DFT results

bare Pt(111), one impact of a neutral 6.8 eV Xe atom, incident at 45° from the normal, on a line that passes 1.53 Å from Pt at the top and 1.54 Å from Pt at the top, slab at 0 K, depths below the host's highest atom, negative above it
functional: r2SCAN molecular dynamics
remark: one trajectory, not a mean
E_kin of the projectile at 117.6 fs: 3.87 eV
E_kin of the projectile at 134.5 fs: 3.50 eV
E_kin of the projectile at 190.3 fs: 3.96 eV
E_kin of the projectile at 243.3 fs: 4.19 eV
E_kin of the projectile at 295.6 fs: 4.19 eV
E_kin of the projectile at 348.1 fs: 4.14 eV

clean Si(100) (p(2×2), buckled dimers), one impact of a neutral 25 eV Ar atom, incident along the normal, on a line that passes 1.31 Å from Si 0.7 Å below the top and 0.90 Å from Si 1.4 Å below the top, slab at 0 K, depths below the host's highest atom, negative above it
functional: r2SCAN molecular dynamics
remark: one trajectory, not a mean
E_kin of the projectile at 1.2 fs: 25.02 eV
E_kin of the projectile at 7.1 fs: 24.92 eV
E_kin of the projectile at 13 fs: 24.27 eV
E_kin of the projectile at 19.1 fs: 21.74 eV
E_kin of the projectile at 25.9 fs: 14.22 eV
E_kin of the projectile at 27.5 fs: 12.21 eV

bare W(110), one impact of a neutral 5 eV Cl atom, incident along the normal, aimed at a point 0.1 Å from the highest W atom, on a line that passes 0.10 Å from W at the top and 1.48 Å from W 2.1 Å below the top, slab at 0 K, depths below the host's highest atom, negative above it
functional: r2SCAN molecular dynamics
remark: one trajectory, not a mean
E_kin of the projectile at 62.2 fs: 4.47 eV

HfO2(-111) (monoclinic, clean surface), one impact of a neutral 25 eV Cl atom, normally incident, aimed 0.80 Å from O at depth 1.2 Å and 1.59 Å from Hf at depth 1.2 Å, substrate temperature 0 K, depths relative to the highest substrate atom, negative above it
functional: r2SCAN molecular dynamics
remark: one trajectory, not a mean
E_kin of the projectile at 0.8 fs: 25.16 eV
E_kin of the projectile at 6.1 fs: 25.34 eV
E_kin of the projectile at 11.5 fs: 25.55 eV
E_kin of the projectile at 16.8 fs: 25.09 eV
E_kin of the projectile at 22.3 fs: 21.94 eV
E_kin of the projectile at 28.8 fs: 11.09 eV

graphite(0001), one impact of a neutral 5 eV Ar atom, incident at 60° from the normal, on a line that passes 1.62 Å from C at the top and 0.99 Å from C at the top, slab at 0 K, depths below the host's highest atom, negative above it
functional: r2SCAN molecular dynamics
remark: the total energy wasn't well conserved; one trajectory, not a mean
E_kin of the projectile at 1.3 fs: 5.03 eV
E_kin of the projectile at 15.6 fs: 4.99 eV
E_kin of the projectile at 28.6 fs: 4.86 eV
E_kin of the projectile at 41.6 fs: 4.47 eV
E_kin of the projectile at 57.2 fs: 3.77 eV
E_kin of the projectile at 72.8 fs: 3.54 eV

bare Cu(111), one impact of a neutral 35 eV Ar atom, incident along the normal, aimed at a point 0.1 Å from the highest Cu atom, on a line that passes 0.10 Å from Cu at the top and 1.36 Å from Cu 2.1 Å below the top, slab at 0 K, depths below the host's highest atom, negative above it
functional: r2SCAN molecular dynamics
remark: one trajectory, not a mean
E_kin of the projectile at 1 fs: 35.02 eV
E_kin of the projectile at 6 fs: 34.96 eV
E_kin of the projectile at 11 fs: 34.77 eV
E_kin of the projectile at 16 fs: 33.52 eV
E_kin of the projectile at 21.4 fs: 19.87 eV
E_kin of the projectile at 23.9 fs: 4.93 eV